First-principles data

r²SCAN+rVV10 run on NaBa2LaS4 [P2/m] finished: volume = 28.8 Å³/atom
r2SCAN run on Ca3Ag3Au2 [P-62m] finished: volume = 23.4 Å³/atom
r2SCAN run on RbKHF [R3m] finished: volume = 22.3 Å³/atom
r²SCAN+rVV10 run on Pu3ICl7 [P3m1] finished: volume = 35.3 Å³/atom
r²SCAN+rVV10 run on Ta2Te2Se [C2/m] finished: volume = 25.2 Å³/atom
r2SCAN run on CsNaGe2 [P21/c] finished: volume = 32.3 Å³/atom
r2SCAN run on TaNbMo2B4 [Amm2] finished: volume = 10.8 Å³/atom
r2SCAN run on NiMnN2 [I-42d] finished: volume = 10.2 Å³/atom